Calculations on CsK3SSe in R-3m with HSE06 yield a volume of 39.0 Å³ per atom.
With r2SCAN, we obtain for Br4KPd4Se2 in P-42m a volume of 26.8 Å³ per atom.
Calculations on Mg30O40Zn8Zr in P3 with r2SCAN yield a volume of 9.6 Å³ per atom.
Calculations on AgO8P3 in P-1 with r2SCAN+rVV10 yield a volume of 12.5 Å³ per atom.
With r2SCAN, we obtain for Ca2KOs6Si6Y2 in I4/mmm a volume of 21.0 Å³ per atom.
Calculations on BiSn2Sr in R-3m with r2SCAN+rVV10 yield a volume of 33.3 Å³ per atom.
Calculations on aluminum arsenite in R-3 with HSE06 yield a volume of 14.5 Å³ per atom.
With r2SCAN, we obtain for InK3S3 in C2/m a volume of 31.0 Å³ per atom.